Simulation summary

Crystal & Space group & System & Functional & Remark & Formation energy from the elements [eV atom⁻¹] \\
\hline
orthorhombic CrFCl$_{2}$ & Immm, No. 71 & - & DFT-LDA & doubtful: it includes the strain energy of another functional's geometry & -1.7 \\
hexagonal NiZn$_{2}$In & P6$_{3}$/mmc, No. 194 & - & vdW-DF-cx & doubtful: it includes the strain energy of another functional's geometry & -0.1 \\
orthorhombic RuPd$_{2}$Pt$_{6}$ & Immm, No. 71 & - & AM05 & doubtful: it includes the strain energy of another functional's geometry & 0.0 \\
Au4SnSb & P4mm & - & DFT-LDA & - & -0.1 \\
tetragonal Sr$_{2}$Lu$_{2}$O$_{5}$ & P4/mmm, No. 123 & - & WC & - & -3.3 \\
orthorhombic YInTi$_{2}$O$_{7}$ & Imma, No. 74 & - & r²SCAN+rVV10 & - & -3.2 \\
trigonal Ti$_{6}$In$_{2}$O & P$\bar{3}$m1, No. 164 & starting from the P$\bar{3}$m1 structure & SCAN & doubtful: it includes the strain energy of another functional's geometry & -0.9 \\
Zr3PtNiAgAl3 & P-6 & - & r2SCAN meta-GGA & - & -0.7 \\
rhombohedral PtCo$_{3}$Ni & R3m, No. 160 & - & DFT (PBEsol) & - & 0.1 \\
LiMgAsO4 & I-4 & - & r2SCAN meta-GGA & - & -2.2 \\
cubic CrMn$_{2}$Ir & Fm$\bar{3}$m, No. 225 & - & WC & doubtful: it includes the strain energy of another functional's geometry & 0.1 \\
TaTiW2 & Pm-3m & - & DFT (PBEsol) & - & 0.0 \\